Task: estimate the r²SCAN on HSE06 geometries result for a Co-on-In substitution (Co_In) in bixbyite indium oxide [Ia-3, cubic] (charge +1, spin 1/2, on the In site with 6 O at a mean 2.18 Å, about S6 symmetry, nucleus: In with 6 O at 2.12 to 2.27 Å, 3.3 Å from the atom with the most spin, mean of 6 alike).
Answer: indium-115 quadrupole coupling constant eQV_zz/h 147 MHz and atomic spin population (Voronoi partitioning) 0.001 electrons

Q: What does PBEsol on HSE06 geometries give for Co on Ga's site in InGaZnO4 [P2/m] (Ga and Zn ordered in rows, charge 0, spin 2, about Cs symmetry, nucleus: In with 6 O at 2.16 to 2.24 Å, 3.66 Å from the atom with the most spin)?
A: The indium-115 quadrupole coupling constant eQV_zz/h is 185 MHz and the atomic spin population (Voronoi partitioning) is 0.001 electrons.